Simulation summary

| Formula | Space group | System | Theory | r2SCAN molecular adsorption energy of CH$_{4}$ [eV] |
|---|---|---|---|---|
| (0001) Al$_{7}$Hf$_{4}$Sc$_{9}$C$_{16}$ surface | R3m, No. 160 | - | r2SCAN meta-GGA | -0.23 |
| (001) MgB$_{2}$C$_{2}$ surface | Pbcm, No. 57 | - | r2SCAN meta-GGA | -0.29 |
| (001) ThCaB$_{4}$C$_{4}$ surface | P4/mnc, No. 128 | - | r2SCAN meta-GGA | -0.25 |
| (100) GaRu$_{2}$As surface | P2$_{1}$, No. 4 | - | r2SCAN meta-GGA | -0.25 |
| LaMgAl3C2N2(201) | No. 12 | - | r2SCAN meta-GGA | -0.18 |
| (101) Ga$_{6}$InNi$_{8}$Ti surface | P4/mmm, No. 123 | - | r2SCAN meta-GGA | -0.24 |
| (100) Ta$_{2}$Sr$_{7}$O$_{12}$ surface | P2/c, No. 13 | - | r2SCAN meta-GGA | -0.24 |
| (170) Zn$_{5}$Ba$_{4}$As$_{4}$O$_{3}$ surface | C222$_{1}$, No. 20 | - | r2SCAN meta-GGA | -0.17 |
| Zr2Nb3AlGeSi2 | Pnma | (010) surface | r2SCAN meta-GGA | -0.10 |
| (111) Ir$_{7}$Ca$_{4}$As$_{6}$ surface | Im$\bar{3}$m, No. 229 | - | r2SCAN meta-GGA | -0.20 |
| Lu2Y5Ni2 | C2/c | (100) surface | r2SCAN meta-GGA | -0.13 |
| LaNiIrGaGe | P4/nmm | (100) surface | r2SCAN meta-GGA | -0.19 |
| (301) Pd$_{8}$Te surface | I4/mmm, No. 139 | - | r2SCAN meta-GGA | -0.11 |
| (001) IrSnCoTe$_{2}$S surface | P2$_{1}$, No. 4 | - | r2SCAN meta-GGA | -0.15 |
| (0001) Sc$_{5}$Si$_{3}$ surface | P6$_{3}$/mcm, No. 193 | - | r2SCAN meta-GGA | -0.36 |
| (11$\bar{2}$1) InRhDy surface | P$\bar{6}$2m, No. 189 | - | r2SCAN meta-GGA | -0.18 |
| (001) RhLiGeO$_{4}$ surface | P4$_{1}$22, No. 91 | - | r2SCAN meta-GGA | -0.39 |
| (0001) Ru$_{3}$Sc$_{5}$ surface | P6$_{3}$/mcm, No. 193 | - | r2SCAN meta-GGA | -0.25 |
| (11$\bar{2}$0) Ta$_{4}$InTe$_{8}$ surface | R3m, No. 160 | - | r2SCAN meta-GGA | -0.37 |
| (10$\bar{1}$1) AlNiCo$_{3}$Si$_{3}$ surface | R3, No. 146 | - | r2SCAN meta-GGA | -0.13 |
| (110) GaPtTa surface | F$\bar{4}$3m, No. 216 | - | r2SCAN meta-GGA | -0.57 |
| (100) ordered TaGa$_{2.5}$Al$_{0.5}$ surface | P2$_{1}$, No. 4 | - | r2SCAN meta-GGA | -0.12 |
| (101) InPt$_{2}$Sc$_{2}$ surface | P4$_{2}$/mnm, No. 136 | - | r2SCAN meta-GGA | -0.20 |
| Mg2Ti7O15 | P21/m | (001) surface | r2SCAN meta-GGA | -0.14 |